First-principles data

Ti3VO6 [R3] was studied in OFR2, where its net magnetization equals 0.10 μB/atom.

V7Co(100) surface [I4/mmm] (10.3 Å thick film) was studied in HSE12s, where its average DOS within approximately ±0.2 eV of the Fermi level equals 0.709 states/eV per atom.

tetragonal scheelite BiVO4 was studied in RS-DDH, where its calculated largest spacing between adjacent energy levels near the Fermi level equals 3.493 eV and its calculated energy of the lowest unoccupied state relative to the highest occupied state equals 3.493 eV.

Within r2SCAN+SOC, the (100) surface of CaRu2C2 [I4/mmm] (7.5 Å film) is found to have a vacuum work function of 4.44 eV.

LaSc2Ni(110) surface [P4/mmm] (11.4 Å thick film) was studied in r2SCAN, where its average nearest-neighbour interatomic distance equals 2.740 Å, its slab thickness between the outermost nuclei equals 9.302 Å and its smallest interatomic separation equals 2.508 Å.

Within PBEsol, SnTe2 [Pa-3] (remark: doubtful: the average over energy may be far from the value at the Fermi level itself, and can even change the other way) is found to have an average DOS within approximately ±0.4 eV of the Fermi level of 0.507 states/eV per atom.

Within PBEsol+DMFT, Ti4CrAlC2 [P-6m2] is found to have a largest lasting magnetic moment of any d shell in the paramagnetic regime of 3.745 μB and a max. instantaneous d moment of 3.961 μB.

A Tl substitutional on In (site 2 of 2) in KYIn2Cl6 [R3] (1 of 6 replaced) was studied in PBEsol, where its substitution energy E_sub equals -0.44 eV.